With HSE06, we obtain for a Ga vacancy near the interface between Al2O3 and As-terminated In0.5Ga0.5As(001) (in In0.5Ga0.5As, 8.4 Å off interface 2, lower face (001) of In0.5Ga0.5As terminated by As against Al2O3, bonded to 4 As) (remark: one site in one model; one charge is only metastable; this method missed its lab check) a vertical level above valence band of In0.5Ga0.5As (charge -2 to -3) of 0.74 eV, a relaxation energy after the vertical transition (charge -2 to -3) of 0.18 eV, a vertical level above valence band of In0.5Ga0.5As (charge -3 to -2) of 0.42 eV, a relaxation energy after the vertical transition (charge -3 to -2) of 0.14 eV and a mass-weighted displacement ΔQ between the charge states (-2/-3) of 3.1 amu^½ Å.

With HSE06, we obtain for In on P's site near the interface of pseudomorphic In0.5Ga0.5As on InP(001) (5.2 Å into the InP from interface 1, at a site bonded to 4 In) (remark: one site in one model; one charge is only metastable; this method missed its lab check) a vertical level above valence band of In0.5Ga0.5As (charge -1 to -2) of 1.10 eV, a relaxation energy after the vertical transition (charge -1 to -2) of 0.23 eV, a vertical level above valence band of In0.5Ga0.5As (charge -2 to -1) of 0.66 eV, a relaxation energy after the vertical transition (charge -2 to -1) of 0.22 eV and a mass-weighted displacement ΔQ between the charge states (-1/-2) of 3.1 amu^½ Å.